DFT results

Be4SO3 (space group P-43m) | DFT (LDA) | me*: 0.70 m_e
monoclinic Lu₄O₄H₃F (space group Pm) | DFT-PBEsol (remark: doubtful) | me*: 1.48 m_e
monoclinic ordered Cd₀.₂₅Hg₀.₅Zn₀.₂₅S (space group Cm) | DFT-PBEsol | me*: 0.05 m_e
monoclinic Cs₂BaCd₂O₄ (space group C2/m) | DFT-r2SCAN | me*: 0.41 m_e
rhombohedral CsAuBr₆ (space group R-3) | TASK (remark: doubtful) | me*: 2.04 m_e
monoclinic ordered In₂S₂Te₀.₅Se₀.₅ (space group C2/m) | DFT-r2SCAN | me*: 0.62 m_e
cubic NaCu₃TiS₄ (space group P-43m) | DFT-PBEsol | me*: 1.57 m_e
Zr3PbO8 (space group P-43m) | DFT-PBEsol | me*: 1.01 m_e